DFT results

| Compound | Space group | Theory | Result | expt. |
|---|---|---|---|---|
| SrMg5 | P6/mmm | PBEsol | crystal density 2.137 g/cc; mean distance to the closest neighbouring atom 3.139 angstrom; lattice parameter a 5.175 angstrom; c lattice constant 7.006 angstrom; average distance from the Mg site to its first coordination shell 3.356 angstrom | - |
| HfVSe2Te2 | P-6m2 | rVV10 | crystal density 6.879 g/cc; mean distance to the closest neighbouring atom 2.748 angstrom; lattice parameter a 3.647 angstrom; c lattice constant 13.47 angstrom; ⟨dNN⟩ (V site, 6-fold coordination) 2.607 angstrom | - |
| K2GaCl5 | I4mm | r2SCAN | crystal density 2.292 g/cc; mean distance to the closest neighbouring atom 2.546 angstrom; lattice parameter a 7.266 angstrom; c lattice constant 8.924 angstrom; mean interatomic distance between potassium and its 10 nearest neighbouring atoms 3.462 angstrom | - |
| KCdGaTe3 (potassium cadmium gallium telluride) | P1 | PBEsol | crystal density 4.470 g/cc; mean distance to the closest neighbouring atom 2.762 angstrom; lattice parameter a 4.454 angstrom; unit-cell parameter b 7.210 angstrom; c lattice constant 8.056 angstrom; ⟨dNN⟩ (K site, 4-fold coordination) 3.372 angstrom | - |
| CdHg4S3Te2 | R3m | r2SCAN | crystal density 7.107 g/cc; mean distance to the closest neighbouring atom 2.636 angstrom; lattice parameter a 4.366 angstrom; c lattice constant 53.75 angstrom; ⟨dNN⟩ (Cd site, 4-fold coordination) 2.784 angstrom | - |
| Ba6GeO8 | Fm-3m | r2SCAN | crystal density 5.625 g/cc; mean distance to the closest neighbouring atom 2.363 angstrom; lattice parameter a 10.66 angstrom; ⟨dNN⟩ (Ba site, 6-fold coordination) 2.715 angstrom | - |
| HfV2N (hafnium vanadium nitride) | P4/nmm | r2SCAN | crystal density 9.593 g/cc; mean distance to the closest neighbouring atom 2.222 angstrom; lattice parameter a 3.171 angstrom; c lattice constant 10.13 angstrom; ⟨dNN⟩ (Hf site, 5-fold coordination) 2.245 angstrom | - |
| Cs2SbO3F | I4mm | r2SCAN | crystal density 5.859 g/cc; mean distance to the closest neighbouring atom 2.242 angstrom; lattice parameter a 4.029 angstrom; c lattice constant 15.88 angstrom; ⟨dNN⟩ (Cs site, 9-fold coordination) 3.100 angstrom | - |
| TiRuTe (titanium ruthenium telluride) | F-43m | r2SCAN | crystal density 8.082 g/cc; mean distance to the closest neighbouring atom 2.643 angstrom; lattice parameter a 6.103 angstrom; ⟨dNN⟩ (Ru site, 8-fold coordination) 2.643 angstrom | - |
| ordered Fe2Sb0.5As0.5 | Imma | r2SCAN | crystal density 7.613 g/cc; mean distance to the closest neighbouring atom 2.507 angstrom; lattice parameter a 5.569 angstrom; unit-cell parameter b 5.570 angstrom; c lattice constant 11.81 angstrom; mean interatomic distance between arsenic and its 9 nearest neighbouring atoms 2.674 angstrom | - |
| MgLa2O4 (magnesium lanthanum oxide) | Imma | r2SCAN | crystal density 5.479 g/cc; mean distance to the closest neighbouring atom 2.214 angstrom; lattice parameter a 7.437 angstrom; unit-cell parameter b 7.466 angstrom; c lattice constant 7.994 angstrom; average distance from the La site to its first coordination shell 2.405 angstrom | - |
| SrNi2Si | R-3m | r2SCAN | crystal density 5.296 g/cc; mean distance to the closest neighbouring atom 2.495 angstrom; lattice parameter a 4.009 angstrom; c lattice constant 15.76 angstrom; ⟨dNN⟩ (Si site, 6-fold coordination) 2.339 angstrom | - |
| MgScAg2 | Fm-3m | r2SCAN | crystal density 6.263 g/cc; mean distance to the closest neighbouring atom 2.906 angstrom; lattice parameter a 6.711 angstrom; ⟨dNN⟩ (Ag site, 8-fold coordination) 2.906 angstrom | - |
| RbAlIn2I6 | R3 | r2SCAN | crystal density 4.100 g/cc; mean distance to the closest neighbouring atom 2.994 angstrom; lattice parameter a 8.534 angstrom; c lattice constant 21.26 angstrom; ⟨dNN⟩ (Al site, 6-fold coordination) 2.787 angstrom | - |
| V2Se5 (vanadium selenide) | P2_1/m | r²SCAN+D3(BJ) | crystal density 5.140 g/cc; mean distance to the closest neighbouring atom 2.366 angstrom; lattice parameter a 7.736 angstrom; unit-cell parameter b 4.854 angstrom; c lattice constant 8.570 angstrom; angle between the a and c axes of the conventional cell 94.19 deg | - |
| CsLiZrF6 (cesium lithium zirconium fluoride) | P312 | r2SCAN | crystal density 3.417 g/cc; mean distance to the closest neighbouring atom 2.130 angstrom; lattice parameter a 5.451 angstrom; c lattice constant 6.517 angstrom; ⟨dNN⟩ (Zr site, 6-fold coordination) 2.016 angstrom | - |
| chalcopyrite CdSiP2 | - | r2SCAN | crystal density 3.958 g/cc; mean distance to the closest neighbouring atom 2.332 angstrom; lattice parameter a 5.695 angstrom; c lattice constant 10.47 angstrom; mean interatomic distance between silicon and its 4 nearest neighbouring atoms 2.253 angstrom | density = 3.97 g/cm³ (298 K, pycnometry), a = 5.678, c = 10.431 Å (chalcopyrite, 298 K) |
| ZrNb2 | Fmmm | r2SCAN | crystal density 7.771 g/cc; mean distance to the closest neighbouring atom 2.861 angstrom; mean interatomic distance between zirconium and its 14 nearest neighbouring atoms 3.177 angstrom | - |
| Mg4ZrSnO8 | P2/m | r2SCAN | crystal density 4.578 g/cc; mean distance to the closest neighbouring atom 2.032 angstrom; lattice parameter a 5.147 angstrom; unit-cell parameter b 3.093 angstrom; c lattice constant 9.913 angstrom; angle between the a and c axes of the conventional cell 90.46 deg | - |
| InAl4P3As2 | I-4m2 | r2SCAN | crystal density 3.448 g/cc; mean distance to the closest neighbouring atom 2.424 angstrom; lattice parameter a 3.985 angstrom; c lattice constant 28.24 angstrom; ⟨dNN⟩ (Al site, 4-fold coordination) 2.407 angstrom | - |
| Pt-Zn-Al compound Pt5ZnAl2 | Cmmm | r2SCAN | crystal density 15.70 g/cc; mean distance to the closest neighbouring atom 2.632 angstrom; lattice parameter a 7.347 angstrom; unit-cell parameter b 7.988 angstrom; c lattice constant 3.947 angstrom; ⟨dNN⟩ (Pt site, 12-fold coordination) 2.746 angstrom | - |
| B4PSb3 | R3m | r2SCAN | crystal density 5.539 g/cc; mean distance to the closest neighbouring atom 2.146 angstrom; lattice parameter a 3.599 angstrom; c lattice constant 35.24 angstrom; ⟨dNN⟩ (B site, 4-fold coordination) 2.204 angstrom | - |
| LaBiRuAlO6 | R3 | r2SCAN | crystal density 8.121 g/cc; mean distance to the closest neighbouring atom 2.018 angstrom; lattice parameter a 5.589 angstrom; c lattice constant 12.97 angstrom; mean interatomic distance between lanthanum and its 9 nearest neighbouring atoms 2.630 angstrom; mean interatomic distance between bismuth and its 9 nearest neighbouring atoms 2.615 angstrom | - |
| Ni-Pt-Au compound NiPt2Au9 | C2/m | PBEsol | crystal density 19.04 g/cc; mean distance to the closest neighbouring atom 2.780 angstrom; lattice parameter a 4.916 angstrom; unit-cell parameter b 8.513 angstrom; c lattice constant 9.399 angstrom; angle between the a and c axes of the conventional cell 99.90 deg | - |